{"compound": "hydrogen interstitial near the interface between orthorhombic Hf0.5Zr0.5O2(100) and amorphous Al2O3", "system": "6.4 Å on the Hf0.5Zr0.5O2 (orthorhombic) side of interface 1, bonded to 1 oxygen at charge +1 but to 1 hafnium and 2 zirconium at charge -1", "method": "HSE", "remark": "one site in one model; a metastable level; the H stays a proton, with its electrons on the stack's own atoms; this method missed its lab check", "Et − EV (+1/0, o-Hf0.5Zr0.5O2) [eV]": 5.15, "EC − ε(+1/0) for orthorhombic Hf0.5Zr0.5O2 [eV]": 0.42, "ε(+1/0) − E_VBM, a-Al2O3 [eV]": 4.95, "E_CBM(a-Al2O3) − ε(+1/0) [eV]": 0.49, "Et − EV (0/-1, o-Hf0.5Zr0.5O2) [eV]": 2.62, "EC − ε(0/-1) for orthorhombic Hf0.5Zr0.5O2 [eV]": 2.95}
{"compound": "V_O–2H complex near the o-Hf0.5Zr0.5O2(100)/a-SiO2 interface", "system": "at a depth of 5.9 Å in orthorhombic Hf0.5Zr0.5O2, measured from interface 1", "method": "TASK", "remark": "one site in one model; a metastable level in HSE06; the passivant doesn't stay bonded at the defect; the same calculation in HSE06 missed its lab check", "Et − EV (+4/+3, o-Hf0.5Zr0.5O2) [eV]": 3.10, "Et − EV (+3/+2, o-Hf0.5Zr0.5O2) [eV]": 0.63}